Simulation summary

According to r²SCAN+rVV10, Ba5Hg3O (space group I4/mcm, no. 140) has a formation energy per atom of -1.00 eV/atom. According to r²SCAN, Sr4Ca2Mn2TiGe3O18 (space group P-3, no. 147) has a shear modulus of 103 GPa and a Young modulus of 262 GPa. At the r²SCAN+rVV10 level, Na2ZnSiSe3S (space group P-4m2, no. 115) shows a shear modulus of 17 GPa and a Young modulus of 45 GPa. According to r²SCAN, PbLa2Bi9O2Se7 (space group Cm, no. 8) has a calculated electronic band gap of 0.00 eV. At the r²SCAN+rVV10 level, La22EuThCu24Bi32 (space group I-4) shows a shear modulus of 47 GPa and a Young modulus of 116 GPa. At the r²SCAN level, the (1-13) surface of Li7AlNb2O10 (space group P1) shows a surface energy per unit area of 0.89 J/m². At the r²SCAN level, a β-Ba2TiO4(100) slab shows a surface energy per unit area of 0.67 J/m². At the r²SCAN+rVV10 level, KBiTeS (space group F-43m) shows a mass density of 5.49 g/cm³, a decomposition energy (negative if stable) of 42 meV atom⁻¹ and an atomization energy per atom of 3.06 eV/atom. According to r²SCAN, Ru3Pt2 (space group P4/nmm, no. 129) has a shear modulus of 163 GPa and a Young modulus of 416 GPa. At the r²SCAN+U level, a neutral O vacancy in NiAlO(AsO4) (space group P-1) (O-rich) shows a formation energy of 2.72 eV. According to r²SCAN, a neutral vacancy on the nitrogen sublattice (VN) in MgBe8C3N2 (space group P-3m1, no. 164) has a net moment change per monovacancy (ΔM_vac) of 0.00 Bohr magnetons. According to r²SCANh, Ag16Al16GeSe23S8 (space group P2, no. 3) has a bandgap calculated with spin–orbit coupling (SOC) of 1.28 eV, a mass density of 4.72 g/cm³ and a decomposition energy (negative if stable) of 40 meV atom⁻¹.